When Cr3La2O12SbSr2 (No. 12) is calculated with HSE (remark: with a line 96% as strong at 387 cm⁻¹), the position of the strongest IR peak (HSE06) is 616 1/cm. We ran HSE on β-Mn2V2O7 (C2/m) (remark: with a line 95% as strong at 798 cm⁻¹) and found that its position of the strongest IR peak (HSE06) is 680 1/cm. When Ag2BaS4Sn (No. 23) is calculated with HSE (remark: with a line 100% as strong at 354 cm⁻¹), the position of the strongest IR peak (HSE06) is 171 1/cm. When AsInSeZn (No. 160) is calculated with HSE (remark: with a line 93% as strong at 235 cm⁻¹), the position of the strongest IR peak (HSE06) is 162 1/cm. When Ca2CuO8P2 (No. 2) is calculated with HSE (remark: with a line 85% as strong at 1052 cm⁻¹), the position of the strongest IR peak (HSE06) is 1006 1/cm. When O8SnZr3 (No. 121) is calculated with HSE (remark: with a line 83% as strong at 418 cm⁻¹), the position of the strongest IR peak (HSE06) is 525 1/cm. When ClHMgO (No. 186) is calculated with HSE06+D3 (remark: with a line 85% as strong at 380 cm⁻¹), the position of the strongest IR peak (HSE06) is 738 1/cm. When KAg2SbS4 (I-42m) is calculated with HSE (remark: relaxed again to a c axis 8% longer than its try's, with a line 90% as strong at 215 cm⁻¹), the position of the strongest IR peak (HSE06) is 383 1/cm. When Cu2NiSiO5 (C2/m) is calculated with HSE (remark: with a line 86% as strong at 884 cm⁻¹), the position of the strongest IR peak (HSE06) is 946 1/cm. When Cu5Li2O14Si4 (No. 2) is calculated with HSE (remark: with a line 95% as strong at 993 cm⁻¹), the position of the strongest IR peak (HSE06) is 907 1/cm. When ZrGeO3 (R-3) is calculated with HSE06+D3 (remark: with a line 83% as strong at 413 cm⁻¹), the position of the strongest IR peak (HSE06) is 246 1/cm. When Bi3ScSe6 (No. 11) is calculated with HSE (remark: with a line 82% as strong at 73 cm⁻¹), the position of the strongest IR peak (HSE06) is 118 1/cm. We ran HSE on Cu2Nd4O7 (No. 12) (remark: with a line 85% as strong at 265 cm⁻¹) and found that its position of the strongest IR peak (HSE06) is 330 1/cm. We ran HSE on AlCdCuTe3 (No. 8) (remark: with a line 80% as strong at 330 cm⁻¹) and found that its position of the strongest IR peak (HSE06) is 249 1/cm. When AlO4V (No. 63) is calculated with HSE (remark: with a line 82% as strong at 688 cm⁻¹), the position of the strongest IR peak (HSE06) is 430 1/cm. When AlAsCdS (No. 160) is calculated with HSE (remark: with a line 82% as strong at 413 cm⁻¹), the position of the strongest IR peak (HSE06) is 356 1/cm. When GaInS2Se (No. 36) is calculated with HSE06+D3 (remark: relaxed again to a b axis 10% shorter than its try's, with a line 92% as strong at 239 cm⁻¹), the position of the strongest IR peak (HSE06) is 396 1/cm. We ran HSE on Sr2NiWO6 (I4/m) (remark: with a line 94% as strong at 315 cm⁻¹) and found that its position of the strongest IR peak (HSE06) is 620 1/cm. When Cl2Cu2O6Se2Sr (No. 4) is calculated with HSE (remark: with a line 93% as strong at 723 cm⁻¹), the position of the strongest IR peak (HSE06) is 688 1/cm. When MnSe4Tb2 (No. 227) is calculated with HSE (remark: with a line 84% as strong at 183 cm⁻¹), the position of the strongest IR peak (HSE06) is 121 1/cm. When Cu3Ge4O12Sr (No. 204) is calculated with HSE (remark: with a line 85% as strong at 510 cm⁻¹), the position of the strongest IR peak (HSE06) is 322 1/cm. We ran HSE on CuO6TeZn2 (No. 73) (remark: with a line 96% as strong at 412 cm⁻¹) and found that its position of the strongest IR peak (HSE06) is 670 1/cm. We ran HSE on Cu2ZnSiTeSe3 (Cm) (remark: with a line 91% as strong at 408 cm⁻¹) and found that its position of the strongest IR peak (HSE06) is 377 1/cm. We ran HSE on CaCuF4 (I4/mcm) (remark: with a line 98% as strong at 451 cm⁻¹) and found that its position of the strongest IR peak (HSE06) is 310 1/cm.